Calculated properties

With HSE, we obtain for a (100) slab of BaLaSi<sub>2</sub> (#63) (film 6.8 angstroms in thickness) a computed electronic band gap of 0.00 eV. With r²SCAN+SOC, we obtain for a (010) slab of VRh<sub>5</sub> (#65) (film 5.6 angstroms in thickness) a computed electronic band gap of 0.00 eV. With HSE, we obtain for the (100) surface of Sc5SeS5 (C2/m) (16.4 Å film) a computed electronic band gap of 0.00 eV. With r²SCAN, we obtain for TaMn<sub>2</sub>Fe<sub>2</sub>Cd (#5) a computed electronic band gap of 0.00 eV. With GGA-PBEsol, we obtain for Ru4RhAl5 (P4/m) a computed electronic band gap of 0.00 eV. Calculations on Hf2Zr3S7Se3 (Cm) with GW (G0W0@r²SCAN) yield a computed electronic band gap of 1.55 eV. With HSE12, we obtain for a (110) slab of InGa<sub>2</sub>Al<sub>2</sub>N<sub>5</sub> (#107) (film 4.3 angstroms in thickness) a computed electronic band gap of 2.01 eV. Calculations on a (010) slab of Cu<sub>2</sub>CdGeS<sub>3</sub>Te (#8) (film 11.9 angstroms in thickness) with GGA-PBEsol yield a computed electronic band gap of 0.87 eV. Calculations on Al7P4Sb3 (R3) with RS-DDH yield a computed electronic band gap of 1.80 eV. Calculations on a (110) film of CsSnS<sub>3</sub> (≈7-Å-thick layer) with HSE yield a computed electronic band gap of 3.09 eV. Calculations on Al<sub>5</sub>As<sub>4</sub>Bi (#82) with PBEsol0 yield a computed electronic band gap of 2.54 eV. Calculations on Cd<sub>5</sub>SSe<sub>4</sub> (#12) with r²SCAN (remark: doubtful: the gap is so narrow that the bands may be crossed or inverted) yield a computed electronic band gap of 0.04 eV. Calculations on RuAl12 (Im-3) with HSE yield a computed electronic band gap of 0.00 eV. Calculations on Pd<sub>7</sub>GaAs<sub>2</sub> (#139) with r²SCAN yield a computed electronic band gap of 0.00 eV. With LDA (VWN), we obtain for a (10-11) slab of La<sub>4</sub>InGa<sub>2</sub> (#166) (film 13.4 angstroms in thickness) a computed electronic band gap of 0.00 eV. Calculations on a (110) slab of InAlSe<sub>2</sub> (#2) (film 14.1 angstroms in thickness) with GGA-PBEsol yield a computed electronic band gap of 0.95 eV.